DFT results

We ran DFT-PBEsol on the Rb₂TiCl₄Br₂ (101) surface (space group I4/mmm) (11.7 Å film) and found that its valence band maximum below the vacuum level is 6.36 eV. We ran DFT-PBEsol on the (100) surface of YNiGe2 (space group Cmcm) (8.1 Å film) and found that its electron work function is 4.08 eV. We ran DFT-r2SCAN on Pd_Au (site 3 of 3) in La₂Au₄CuGa₃ (space group P4̄m2) (25% Pd) and found that its cell length a is 4.434 angstrom, its c-axis length is 10.32 angstrom, its avg. dopant–NN distance (5 neighbors) is 2.517 angstrom and its volume change per atom is -1.375 %. When In₂Ga₅P₄As₃ (space group Cm) is calculated with DFT-r2SCAN, the cell length a is 17.50 angstrom, the b is 4.003 angstrom and the c-axis length is 9.806 angstrom. We ran DFT (LDA) on MgInAl (space group P4/nmm) and found that its DOS within ~0.2 eV of EF is 0.467 states/eV per atom. We ran r2SCAN+SOC on the Ni3Sn-type La₃Al (0001) surface (space group P6₃/mmc) (13.4 Å film) (remark: doubtful) and found that its DOS within ~0.2 eV of EF is 1.041 states/eV per atom. We ran DFT-PBEsol on Ni_Co in CoPt₆In (space group Pmmm) (1 in 4) and found that its substitution energy E_sub is 0.05 eV. When the (100) surface of BaMnFeAs2 (space group I-4m2) (7.9 Å film) is calculated with DFT-HSE06, the theoretical band-gap energy is 0.00 eV. We ran DFT-r2SCAN on the Co₄Pt (110) surface (space group I4/m) (4.0 Å film) (remark: doubtful: it includes the strain energy of another functional's geometry) and found that its surface energy is 2.52 J m⁻². We ran r2SCAN+D3(BJ) on an ultrathin sheet of ZrSn₂Se₆ (space group R3̄) (1 layer) and found that its E_f is -0.67 eV/atom. When N_O (next to 1 Cu) in Ba₂CuO₃ (space group Immm) (6.67% N) is calculated with DFT-r2SCAN, the cell length a is 3.827 angstrom, the b is 4.134 angstrom, the c-axis length is 12.99 angstrom, the average nearest-neighbor distance at the doped site is 1.888 angstrom and the volume change per atom is 0.651 %. We ran AM05 on a neutral Mo-on-Pt antisite in NbMo2Pt (space group P42/mmc) (32-atom cell) and found that its DOS within ~0.4 eV of EF is 1.039 states/eV per atom.